Simulation summary

With r²SCAN, we obtain for an extra Sn atom in hydrogenated amorphous silicon carbide (SiC:H) with 42% H (averaged over cells with only the lowest-energy site of each counted) (remark: not checked against measurements; the glass is a bond-switching model; inside a band) a transition level ε(+2/+1) measured from the VBM of -0.10 eV.
With G0W0@r²SCAN + r²SCAN relaxation energies, we obtain for a cerium atom occupying a niobium lattice site in B-Nb2O5 (remark: less sure for a partly filled d or f shell; the host's gap is unsure; a doubtful quasiparticle; not converged with the cell's size; not checked against measurements) a transition level ε(+3/+2) measured from the VBM of 1.15 eV and a transition level ε(+2/-1) measured from the VBM of 1.06 eV.
With HSE, we obtain for a bromine atom occupying an oxygen lattice site in ferroelectric LiTaO3 (remark: the host's gap is unsure; this method missed its lab check) a transition level ε(+3/+1) measured from the VBM of 1.47 eV, a transition level ε(+3/+1) measured down from the CBM of 3.95 eV, a transition level ε(+1/0) measured from the VBM of 5.18 eV and a donor ionization energy (+1/0) of 0.25 eV.
Calculations on a chlorine atom occupying a sulfur lattice site in 2H-MoS2 (net magnetization 0 μB (q = +1), 1 μB (q = 0)) with r²SCAN (remark: this method missed its lab check) yield a transition level ε(+1/0) measured from the VBM of 0.69 eV and a donor ionization energy (+1/0) of 0.30 eV.
With r²SCAN, we obtain for the oxygen-tungsten pair (O_i–W_In) in InGaZnO4 (space group P2/m) (ordered-cation cell, In site, coordination number 6 (O), d_avg = 2.19 Å, M = 1 μB (q = +2), M = 0 μB (q = +1), metastable at q = +2) (remark: one charge is never the lowest (negative U); one charge would lose its carrier to a band; this method missed its lab check) a transition level ε(+2/+1) measured from the VBM of -0.35 eV and a transition level ε(+2/+1) measured down from the CBM of 2.14 eV.
With HISS, we obtain for the selenium-platinum pair (Se_Si–Pt_Si) in diamond cubic Si (net magnetization 0 μB (q = +2), 1 μB (q = +1)) (remark: this method missed its lab check) a transition level ε(+2/+1) measured from the VBM of 0.40 eV and a transition level ε(+2/+1) measured down from the CBM of 1.02 eV.
Calculations on a carbon atom occupying an oxygen lattice site in HfO2 (space group Pca21) (on O bonded to 4 Hf at 2.18 Å on average, magnetization 0 μB per cell at charge +6 and 1 μB per cell at charge +5, not the lowest-energy form at charge +5) with HISS (remark: it has rearranged away from the named sites; one charge is never the lowest (negative U); an unsure charge correction; a lower structure may be missing; this method missed its lab check) yield a transition level ε(+6/+5) measured from the VBM of 4.90 eV and a transition level ε(+6/+5) measured down from the CBM of 2.07 eV.
With HSE06 + a hydrogenic model with r²SCAN's band mass, we obtain for the lithium interstitial in ordered In0.25Al0.75P (space group P-43m) (alloy with ordered site occupancies) (remark: a lower state may be missing; the host's gap may be too narrow; this method missed its lab check) a transition level ε(+1/0) measured from the VBM of 2.32 eV and a donor ionization energy (+1/0) of 0.08 eV.
With dielectric-dependent range-separated hybrid r²SCAN, we obtain for Al replacing one Sn atom in isolated 1L puckered SnSe (remark: such values missed their lab check) a transition level ε(+1/0) measured from the VBM of 1.27 eV, a donor ionization energy (+1/0) of 0.92 eV and a vacuum-referenced (+1/0) charge transition level of -3.81 eV.
With HSE, we obtain for the scandium-boron pair (Sc_Si–B_Si) in 4H-SiC (ground-state structure at each charge state q) (remark: its two charges lie on unlike sites or axes; not checked against measurements) an acceptor ionization energy (0/-1) of 0.86 eV, a dε(0/-1)/dP, referenced to the VBM of 17 meV/GPa and a pressure dependence of the (0/-1) level depth below E_C, d(E_C − E_T)/dP of -15 meV/GPa.
With r²SCAN with HSE06 band edges + a polaron self-interaction correction, we obtain for a strontium atom occupying an aluminum lattice site in YAl3N4 (space group Cm) (atomically ordered alloy, substitution at the 2a Wyckoff site, 4 neighbouring N atoms, average site–N distance 1.96 Å) (remark: a lower state may be missing; may be too deep; the host's gap may be too narrow; this method missed its lab check) an acceptor ionization energy (0/-1) of 0.67 eV and a transition level ε(0/-1) measured down from the CBM of 3.04 eV.
Calculations on the platinum interstitial in ordered Ga0.125Al0.875N (space group Cm) (alloy with ordered site occupancies) with DD-RSH-CAM (remark: a lower state may be missing; not converged with the cell's size; spin-orbit coupling matters here, and is left out; less sure for a partly filled d or f shell; this method missed its lab check) yield a transition level ε(+1/0) measured from the VBM of 2.26 eV and a donor ionization energy (+1/0) of 3.73 eV.
With HISS, we obtain for As on N's site next to a vacancy of N in wurtzite GaN (space group P63mc) (net spin 0 μB at charge +1 and 1 μB at charge 0, in a metastable form at charge +1) (remark: this method missed its lab check) a transition level ε(+1/0) measured from the VBM of 3.11 eV and a donor ionization energy (+1/0) of 0.95 eV.
Calculations on a tantalum atom occupying a carbon lattice site in Si2CN4 (space group Aea2) with DD-RSH-CAM (remark: spin-orbit coupling matters here, and is left out; less sure for a partly filled d or f shell; this method missed its lab check) yield a transition level ε(+2/+1) measured from the VBM of 1.43 eV, a transition level ε(+2/+1) measured down from the CBM of 6.03 eV, a transition level ε(+1/-1) measured from the VBM of 4.21 eV and a transition level ε(+1/-1) measured down from the CBM of 3.24 eV.
With DD-r²SCAN, we obtain for the vacancy-magnesium pair (Vac_N–Mg_B) in BN (space group F-43m) (ground-state structure at each charge state q) (remark: not checked against measurements) an acceptor ionization energy (0/-1) of 4.95 eV, a dε(0/-1)/dP, referenced to the VBM of 2 meV/GPa and a pressure dependence of the (0/-1) level depth below E_C, d(E_C − E_T)/dP of 2 meV/GPa.
With HSE, we obtain for a lithium atom occupying a boron lattice site in Al7BN8 (space group Cm) (alloy with ordered site occupancies) (remark: the host's gap may be too narrow) a transition level ε(+4/0) measured from the VBM of 0.36 eV, a transition level ε(+4/0) measured down from the CBM of 4.68 eV, an acceptor ionization energy (0/-1) of 0.66 eV, a transition level ε(0/-1) measured down from the CBM of 4.38 eV, a transition level ε(-1/-2) measured from the VBM of 1.35 eV and a transition level ε(-1/-2) measured down from the CBM of 3.69 eV.
Calculations on a magnesium atom occupying an antimony lattice site in antimonselite (Sb2Se3) (Wyckoff position 4c, coordinated by 6 Se at an average distance of 2.95 Å) with HSE (remark: not checked against measurements) yield a transition level ε(+1/-1) measured from the VBM of 0.40 eV and a transition level ε(+1/-1) measured down from the CBM of 1.05 eV.
Calculations on vanadium (V, which isn't a vacancy) on Si's site in Si2N2O (space group Cmc21) (net spin 0 μB at charge +1 and 1 μB at charge 0) with r²SCAN (remark: this method missed its lab check) yield a transition level ε(+1/0) measured from the VBM of 1.39 eV and a donor ionization energy (+1/0) of 4.24 eV.
With PBEsol on r²SCAN geometries, we obtain for titanium interstitial in amorphous HfO2 (averaged over cells with only the lowest-energy site of each counted) (remark: not checked against measurements; a learned potential made the glass; this method may prefer other sites) a transition level ε(+4/+3) measured from the VBM of 2.63 eV.
Calculations on Mn_Zr point defect in suspended monolayer 1T-ZrSe2 with dielectric-dependent range-separated hybrid r²SCAN (remark: the defect holds the carrier little better than the perfect sheet does; such values missed their lab check) yield a transition level ε(+2/0) measured from the VBM of -0.14 eV, a transition level ε(+2/0) measured down from the CBM of 1.96 eV and a vacuum-referenced (+2/0) charge transition level of -6.64 eV.
Calculations on Pt on Ta's site in Aurivillius-phase SrBi2Ta2O9 (space group Cmc21) with r²SCAN with HSE06 band edges (remark: spin-orbit coupling matters here, and is left out; a charge may not be stable; less sure for a partly filled d or f shell; an unsure finite-size correction; the carriers may be the host's own; the host's gap is unsure) yield a transition level ε(+5/+4) measured from the VBM of 0.35 eV and a transition level ε(+5/+4) measured down from the CBM of 3.42 eV.
With r²SCAN, we obtain for the iron-fluorine pair (Fe_Ga–F_O) in beta-Ga2O3 (ground-state structure at each charge state q) (remark: not checked against measurements) a transition level ε(+1/0) measured from the VBM of 2.47 eV, a dε(+1/0)/dP, referenced to the VBM of 14 meV/GPa and a pressure dependence of the (+1/0) level depth below E_C, d(E_C − E_T)/dP of 31 meV/GPa.
Calculations on an arsenic atom occupying an indium lattice site in cubic InP (space group F-43m) (net magnetization 0 μB (q = +2), 1 μB (q = +1)) with HSE yield a transition level ε(+2/+1) measured from the VBM of 0.63 eV and a transition level ε(+2/+1) measured down from the CBM of 0.72 eV.
Calculations on a cadmium atom occupying a hafnium lattice site in 1T-HfS2 (space group P-3m1) with HSE (remark: not converged with the cell's size; a charge may not be stable) yield an acceptor ionization energy (0/-1) of 0.44 eV, a transition level ε(0/-1) measured down from the CBM of 1.42 eV, a transition level ε(-1/-2) measured from the VBM of 0.52 eV and a transition level ε(-1/-2) measured down from the CBM of 1.34 eV.